Calculated properties

| Formula | Case | Theory | Remark | Transition level above valence band of amorphous InGaZn4O7 (+2/-2) [eV] |
|---|---|---|---|---|
| Hf-site Zn near the a-HfO$_{2}$/a-InGaZn$_{4}$O$_{7}$ interface | at a depth of 2.5 Å in amorphous HfO$_{2}$ from interface 1, 7-fold coordinated by O | HISS | one site in one model; involves a charge at which the stack's own anions bond to each other; not converged with the cell's size; the same calculation in HSE06 missed its lab check | 2.25 |